- Cd$_2$Hg$_2$S$_3$Te in P3m1: PBE+D3 (remark: doubtful) shear modulus (VRH average) 10.28 GPa, E$_{VRH}$ 28.84 GPa, single-crystal elastic constant C11 63.71 GPa, single-crystal elastic constant C12 49.65 GPa, single-crystal elastic constant C13 35.32 GPa, single-crystal elastic constant C33 80.04 GPa
- TiSiC$_2$ in R3m: MACE-MPA-0 (machine-learned potential) shear modulus (VRH average) 59.38 GPa, E$_{VRH}$ 158.4 GPa, single-crystal elastic constant C11 285.9 GPa, single-crystal elastic constant C12 155.3 GPa, single-crystal elastic constant C13 85.39 GPa, single-crystal elastic constant C33 230.0 GPa
- Ga$_2$AlAs$_2$Sb in P3m1: DFT (PBE) shear modulus (VRH average) 34.01 GPa, E$_{VRH}$ 84.78 GPa, single-crystal elastic constant C11 105.4 GPa, single-crystal elastic constant C12 34.94 GPa, single-crystal elastic constant C13 26.20 GPa, single-crystal elastic constant C33 116.2 GPa
- Mn2CoCuSb2 in R3m: PET-OMat-S (machine-learned potential) shear modulus (VRH average) 46.04 GPa, E$_{VRH}$ 118.7 GPa, single-crystal elastic constant C11 155.5 GPa, single-crystal elastic constant C12 67.91 GPa, single-crystal elastic constant C13 57.93 GPa, single-crystal elastic constant C33 163.1 GPa